Computed values

compound	case	method	remark	result
clean (0001) facet of Ru	reaction Si(OH)(OtBu)3 → C12H27O4Si* + H* (by O-H scission; Si(OH)(OtBu)3 = tris(tert-butoxy)(hydroxy)silane) at a full inhibitor layer of aniline (bound by aniline → C6H6N* + ½ H2; 1.9 per nm²), less one molecule per cell,, 1.57 nm² cell, gas at 10 Pa	transition-state theory on optB88-vdW//r2SCAN+rVV10	not checked against measurements; an unconfirmed saddle; with estimated vibrations	Arrhenius activation energy of the surface reaction starting from the adsorbed state at 250 °C 0.03 eV; log10 k_fwd (k_fwd in s⁻¹, adsorbed reactant) at 250 °C 12.8; log10 of the probability of reaction per gas-surface collision at 250 °C 0.0
a-SiO2 (4.1 OH/nm²)	reaction O-H* + Ru(EtCp)2 → O-Ru(EtCp)* + EtCpH (Ru(EtCp)2 = bis(ethylcyclopentadienyl)ruthenium) at a full inhibitor layer of (dimethylamino)dimethyl(octyl)silane (bound by SiMe2(nOct)(NMe2) + H* → SiC10H23* + C2H7N; 2.8 per nm²), less one molecule per cell,, 1.45 nm² cell, gas at 10 Pa	transition-state theory on optB88-vdW//r2SCAN+rVV10	not checked against measurements; an unconfirmed saddle; one patch of a glass that a learned potential made; the reference layer relaxed to a lower form; the slab has a lower form; with estimated vibrations	Arrhenius activation energy of the surface reaction starting from the adsorbed state at 250 °C 1.97 eV; log10 k_fwd (k_fwd in s⁻¹, adsorbed reactant) at 250 °C -7.9; base-10 logarithm of the reverse rate coefficient in s⁻¹ at 250 °C 10.6; log10 of the probability of reaction per gas-surface collision at 250 °C -16.0
amorphous HfO2 with 6.7 OH per nm²	reaction [C7H8N]* + HfCl4 → Cl* + [C7H8N]HfCl3 at a full inhibitor layer of p-toluidine (bound by toluidine + OH* → C7H8N* + H2O; 4.2 per nm²), 1.19 nm² cell, gas at 10 Pa	transition-state theory on optB88-vdW//r2SCAN+rVV10	not checked against measurements; an unconfirmed saddle; one patch of a glass that a learned potential made; with estimated vibrations	Arrhenius activation energy of the surface reaction starting from the adsorbed state at 250 °C 1.20 eV; log10 k_fwd (k_fwd in s⁻¹, adsorbed reactant) at 250 °C -0.5; base-10 logarithm of the reverse rate coefficient in s⁻¹ at 250 °C 3.8; log10 of the probability of reaction per gas-surface collision at 250 °C -12.9
clean (111) facet of Cu	reaction [C6H6N]* + Hf(MeCp)2Me2 → Me* + [C6H6N]Hf(MeCp)2Me (Hf(MeCp)2Me2 = dimethylbis(methylcyclopentadienyl)hafnium) at a full inhibitor layer of aniline (bound by aniline → C6H6N* + ½ H2; 5.4 per nm²), 1.48 nm² cell, gas at 10 Pa	transition-state theory on r2SCAN+rVV10	not checked against measurements; a surface atom is drawn up, over an unknown barrier; an inhibitor lifts off the surface, over an unknown barrier; an unconfirmed saddle; with estimated vibrations	Arrhenius activation energy of the surface reaction starting from the adsorbed state at 250 °C 2.14 eV; log₁₀ of the Arrhenius prefactor for the surface reaction starting from the adsorbed state, in s⁻¹, at 250 °C 12.2; log10 k_fwd (k_fwd in s⁻¹, adsorbed reactant) at 250 °C -8.4; base-10 logarithm of the reverse rate coefficient in s⁻¹ at 250 °C 7.6; log10 of the probability of reaction per gas-surface collision at 250 °C -23.2
clean (110) facet of Mo	reaction MoF6 → MoF4* + F* + F* at a full inhibitor layer of acetylacetone (enol) (bound by Hacac → C5H7O2* + ½ H2; 3.3 per nm²), 1.54 nm² cell, gas at 10 Pa	transition-state theory on r2SCAN+rVV10	not checked against measurements; each molecule is taken to wait as the bound ion; the adsorbed precursor is ionized, so this holds only at about one per cell; the inhibitors move aside, over an unknown barrier; with estimated vibrations	Arrhenius activation energy of the surface reaction starting from the adsorbed state at 400 °C 0.23 eV; log₁₀ of the Arrhenius prefactor for the surface reaction starting from the adsorbed state, in s⁻¹, at 400 °C 12.3; log10 k_fwd (k_fwd in s⁻¹, adsorbed reactant) at 400 °C 10.6; log10(forward TOF / s⁻¹) at 400 °C, without the back reaction 4.1
clean (110) facet of W	reaction HfCl4 → HfCl3* + Cl* at a full inhibitor layer of 1-octanethiol (bound by OctSH → C8H17S* + ½ H2; 6.1 per nm²), 1.48 nm² cell, gas at 10 Pa	transition-state theory on optB88-vdW//r2SCAN+rVV10	not checked against measurements; a higher saddle may lie on the way; an unconfirmed saddle; with estimated vibrations	Arrhenius activation energy of the surface reaction starting from the adsorbed state at 250 °C 3.67 eV; log10 k_fwd (k_fwd in s⁻¹, adsorbed reactant) at 250 °C -24.1; base-10 logarithm of the reverse rate coefficient in s⁻¹ at 250 °C 10.5; log10(forward TOF / s⁻¹) at 250 °C, without the back reaction -33.7
pristine TiN(100)	reaction [C11H19O2]* + Mo(CO)6 → [C11H19O2]Mo(CO)5* + CO at a full inhibitor layer of 2,2,6,6-tetramethyl-3,5-heptanedione (enol) (bound by Hthd → C11H19O2* + ½ H2; 1.7 per nm²), less one molecule per cell,, 1.78 nm² cell, gas at 10 Pa	transition-state theory on optB88-vdW//r2SCAN+rVV10	not checked against measurements; a lower path may exist; from a constrained structure, not a true saddle; its electronic state is in doubt; with estimated vibrations	Arrhenius activation energy of the surface reaction starting from the adsorbed state at 250 °C 3.93 eV; log10 k_fwd (k_fwd in s⁻¹, adsorbed reactant) at 250 °C -24.8; log10 of the probability of reaction per gas-surface collision at 250 °C -29.7